monoclinic Nb2CoSi2 [#12], aluminum atom occupying a cobalt lattice site, 1/6 substitution by r2SCAN+rVV10 => substitution energy 1.2 eV